Calculated properties

Crystal; Space group; Case; Theory; Elastic constant C33 [GPa]; Elastic constant C44 [GPa]; Poisson's ratio (Hill average); Longitudinal speed of sound in a polycrystal [km/s]; Transverse speed of sound in a polycrystal [km/s]; Elastic Debye temperature [K]
Cd₅ZrSc₄; P4/mmm; -; PBEsol; 97.14; 65.93; 0.310; 4.407; 2.310; 278.5
AlLu₄Mg₃; P4/mmm; using the Mg₃Sc₄Al cell parameters; PBEsol; 85.98; 75.89; 0.293; 3.921; 2.121; 253.2
SnZn₃Rh₄; I4/mmm; -; PBEsol; 285.1; 108.5; 0.310; 5.380; 2.821; 390.5
GaMg₇; P-6m2; -; PBEsol; 62.08; 18.47; 0.321; 5.172; 2.659; 319.4